Simulation summary

- amorphous SiO2 with 4.1 OH per nm², band of the symmetric C-H stretch of CH3 bonded to O (3 modes per cell) at the reacting site before the step O-H* + O-Hf(OMe)3* → (O)2Hf(OMe)2* + MeOH (earlier: Hf(OMe)4 monomer binds at O-H and loses OMe as MeOH), 1.5 nm² cell: r2SCAN+rVV10 (remark: such values missed their lab check in r2SCAN+rVV10; one small patch, and a learned potential made the glass) intensity-weighted centroid of the harmonic frequencies 2982 1/cm, fundamental frequency in the Morse oscillator model 2849 1/cm, harmonic wavenumber after deuteration (H → D) 2134 1/cm